| compound | space group | case | functional | calculated bandgap [eV] | experiment |
|---|---|---|---|---|---|
| Cu<sub>3</sub>ZnAl<sub>2</sub> | P4/mmm, No. 123 | - | GGA-PBEsol | 0.00 | - |
| Ge<sub>7</sub>Si<sub>5</sub> | Pm, No. 6 | - | MS-PBEl | 0.75 | - |
| Ga<sub>7</sub>NP<sub>3</sub>As<sub>3</sub> | R3m, No. 160 | at 1.5 GPa | GGA-PBEsol | 0.00 | - |
| Pb<sub>2</sub>GeI<sub>6</sub> | R-3m, No. 166 | - | rev-vdW-DF2 | 1.74 | - |
| ordered Cd<sub>0.125</sub>Hg<sub>0.375</sub>Zn<sub>0.5</sub>Se | P3m1, No. 156 | - | HSE | 0.73 | - |
| ZrRuSi4C6 | Pmm2 | - | mTASK | 0.00 | - |
| Ti<sub>2</sub>InN | R3m, No. 160 | under biaxial strain of -4.5% in the (11-20) plane | HLE17 | 0.00 | unstrained Ti2InN (Cr2AlC type, P63/mmc): band gap 0 eV (a metal, no gap) |
| c-Hf<sub>3</sub>N<sub>4</sub> | - | biaxially strained by +3% in the (110) plane, cell otherwise fixed | QSGW | 2.12 | unstrained Hf3N4 (cubic Th3P4 type, I-43d): band gap 1.8 eV (nearly direct; spectroscopy combined with theory, soft X-ray spectroscopy) |